Relaxed structures from a DFT study of Pt on Ti's site at the coherent twin boundary through the cations on (111) in TiN (Fm-3m)

They can include metastable forms and reference structures, such as a clean host or a free molecule. Learned potentials proposed many of the starting structures, and made any amorphous part.

A guest at one site (N126PtTi125), relaxed in r2SCAN:
252
Lattice="8.9782 0 0 -4.4891 7.7754 0 0 0 34.3876" pbc="T T T"
Pt 1.496 0.864 0.599
Ti 5.985 3.456 1.14
Ti 1.496 6.048 1.114
Ti 4.445 0.869 1.187
Ti 7.526 0.869 1.187
Ti 0.018 3.415 1.187
Ti 2.975 3.415 1.187
Ti -1.523 6.083 1.187
Ti 4.516 6.083 1.187
N 5.985 1.724 2.377
N -1.493 4.322 2.377
N 1.496 4.318 2.382
N 4.486 4.322 2.377
N -0.001 6.912 2.382
N 2.994 6.912 2.382
N -0.069 1.768 2.494
N 3.061 1.768 2.494
N -2.993 6.832 2.494
Ti 0.025 0.014 3.584
Ti 2.968 0.014 3.584
Ti 1.496 2.563 3.584
Ti 4.531 2.616 3.648
Ti 7.44 2.616 3.648
Ti 5.985 5.135 3.648
Ti 0.009 5.189 3.591
Ti 2.984 5.189 3.591
Ti 1.496 7.765 3.591
N 4.489 0.86 4.847
N 7.482 0.86 4.847
N 0.003 3.458 4.847
N 2.989 3.458 4.847
N -1.493 6.049 4.847
N 1.496 6.048 4.839
N 4.486 6.049 4.847
N 1.496 0.864 4.852
N 5.985 3.456 4.886
Ti 0.003 1.726 6.072
Ti 2.989 1.726 6.072
Ti 5.985 1.742 6.064
Ti -1.509 4.313 6.064
Ti 1.496 4.327 6.061
Ti 4.501 4.313 6.064
Ti -2.993 6.915 6.072
Ti 0.006 6.908 6.061
Ti 2.987 6.908 6.061
N 1.496 2.593 7.25
N -1.495 7.775 7.25
N 4.488 7.775 7.25
N -1.492 2.589 7.257
N 4.485 2.589 7.257
N -2.993 5.189 7.257
N 0.001 5.184 7.251
N 2.991 5.184 7.251
N 1.496 7.774 7.251
Ti 1.496 0.864 8.544
Ti 4.49 0.862 8.542
Ti 7.481 0.862 8.542
Ti 0.002 3.458 8.542
Ti 2.991 3.458 8.542
Ti -1.494 6.048 8.542
Ti 1.496 6.048 8.548
Ti 4.487 6.048 8.542
Ti 5.985 3.456 8.553
N 0 0 9.836
N 2.993 0 9.836
N 5.985 0 9.836
N -1.494 2.591 9.838
N 1.496 2.592 9.836
N 4.487 2.591 9.838
N -2.993 5.186 9.838
N 0 5.184 9.836
N 2.993 5.184 9.836
Ti -0.001 1.728 11.021
Ti 2.994 1.728 11.021
Ti 5.985 1.727 11.023
Ti -1.496 4.32 11.023
Ti 1.496 4.32 11.023
Ti 4.489 4.32 11.023
Ti -2.993 6.91 11.021
Ti 0 6.911 11.023
Ti 2.993 6.911 11.023
N 1.496 0.864 12.239
N 4.489 0.864 12.24
N 7.482 0.864 12.24
N 0 3.455 12.24
N 2.993 3.455 12.24
N 5.985 3.456 12.239
N -1.497 6.048 12.24
N 1.496 6.048 12.239
N 4.49 6.048 12.24
Ti 0 0 13.476
Ti 2.993 0 13.476
Ti -1.497 2.592 13.476
Ti 1.496 2.592 13.476
Ti 4.489 2.592 13.476
Ti -2.993 5.183 13.476
Ti 0.001 5.184 13.476
Ti 2.992 5.184 13.476
Ti 1.496 7.774 13.476
N 0 1.728 14.688
N 2.993 1.728 14.688
N 5.985 1.728 14.688
N -1.496 4.32 14.688
N 1.496 4.319 14.688
N 4.489 4.32 14.688
N -2.993 6.912 14.688
N 0 6.912 14.688
N 2.993 6.912 14.688
Ti 1.496 0.864 15.9
Ti 4.489 0.864 15.901
Ti 7.482 0.864 15.901
Ti 0 3.456 15.901
Ti 2.993 3.456 15.901
Ti 5.985 3.456 15.901
Ti -1.496 6.047 15.901
Ti 1.496 6.048 15.901
Ti 4.489 6.047 15.901
N 0 0 17.124
N 2.993 0 17.124
N 5.985 0 17.124
N -1.496 2.592 17.124
N 1.496 2.592 17.124
N 4.489 2.592 17.124
N -2.993 5.184 17.124
N 0 5.184 17.124
N 2.993 5.184 17.124
Ti 0 1.728 18.346
Ti 2.993 1.728 18.346
Ti 5.985 1.728 18.346
Ti -1.496 4.32 18.346
Ti 1.496 4.32 18.346
Ti 4.489 4.32 18.346
Ti -2.993 6.912 18.346
Ti 0 6.911 18.346
Ti 2.992 6.911 18.346
N 1.496 0.864 19.56
N 4.489 0.864 19.56
N 7.482 0.864 19.56
N 0 3.456 19.56
N 2.993 3.456 19.56
N 5.985 3.456 19.56
N -1.496 6.047 19.56
N 1.496 6.048 19.56
N 4.489 6.047 19.56
Ti 0 0 20.772
Ti 2.992 0 20.772
Ti 5.985 0 20.772
Ti -1.497 2.592 20.773
Ti 1.496 2.591 20.772
Ti 4.489 2.592 20.773
Ti -2.993 5.183 20.773
Ti 0 5.184 20.772
Ti 2.993 5.184 20.772
N 0 1.728 22.007
N 2.993 1.728 22.007
N 5.985 1.727 22.007
N -1.496 4.32 22.007
N 1.496 4.32 22.008
N 4.489 4.32 22.007
N -2.993 6.911 22.007
N 0 6.911 22.008
N 2.993 6.911 22.008
Ti 1.496 0.864 23.224
Ti 4.489 0.865 23.225
Ti 7.482 0.865 23.225
Ti -0.001 3.456 23.225
Ti 2.993 3.456 23.225
Ti 5.985 3.456 23.224
Ti -1.497 6.047 23.225
Ti 1.496 6.048 23.226
Ti 4.49 6.047 23.225
N 0 0 24.412
N 2.993 0 24.412
N 5.985 -0.001 24.411
N -1.496 2.592 24.411
N 1.496 2.592 24.412
N 4.489 2.592 24.411
N -2.993 5.184 24.411
N 0.001 5.184 24.411
N 2.992 5.184 24.411
Ti 0.001 1.727 25.702
Ti 2.991 1.727 25.702
Ti 5.985 1.728 25.705
Ti -1.497 4.319 25.705
Ti 1.496 4.318 25.704
Ti 4.49 4.319 25.705
Ti -2.993 6.913 25.702
Ti -0.001 6.912 25.704
Ti 2.994 6.912 25.704
N 0 0 26.996
N 2.993 0 26.996
N 5.985 0 26.996
N -1.497 2.592 26.994
N 1.496 2.592 26.996
N 4.49 2.592 26.994
N -2.993 5.183 26.994
N 0 5.184 26.996
N 2.993 5.184 26.996
Ti 1.496 0.864 28.184
Ti 4.489 0.868 28.181
Ti 7.482 0.868 28.181
Ti -0.003 3.454 28.181
Ti 2.996 3.454 28.181
Ti 5.985 3.456 28.191
Ti -1.5 6.046 28.181
Ti 1.496 6.048 28.169
Ti 4.493 6.046 28.181
N -0.002 1.729 29.401
N 2.994 1.729 29.401
N 5.985 1.728 29.395
N -1.497 4.319 29.395
N 1.496 4.32 29.394
N 4.489 4.319 29.395
N -2.993 6.91 29.401
N 0 6.911 29.394
N 2.992 6.911 29.394
Ti 0.007 0.004 30.636
Ti 2.986 0.004 30.636
Ti 5.985 0.008 30.632
Ti 1.496 2.584 30.636
Ti 4.497 2.596 30.631
Ti 7.474 2.596 30.631
Ti -0.007 5.179 30.632
Ti 3 5.179 30.632
Ti 5.985 5.174 30.631
N 1.496 6.048 31.832
N 1.496 0.864 31.858
N 4.487 0.874 31.851
N 7.484 0.874 31.851
N -0.008 3.449 31.851
N 3 3.449 31.851
N 5.985 3.456 31.866
N -1.506 6.044 31.851
N 4.498 6.044 31.851
Ti -0.043 1.752 33.046
Ti 3.035 1.752 33.046
Ti 1.496 4.347 33.017
Ti -2.993 6.862 33.046
Ti 0.023 6.898 33.017
Ti 2.969 6.898 33.017
Ti 5.985 1.718 33.095
Ti -1.487 4.325 33.095
Ti 4.48 4.325 33.095
N 5.985 0.004 34.314
N -1.488 2.587 34.321
N 4.481 2.587 34.321
N 1.496 2.809 34.256
N -2.993 5.193 34.321
N -0.004 5.181 34.314
N 2.996 5.181 34.314
N -1.308 7.667 34.256
N 4.301 7.667 34.256
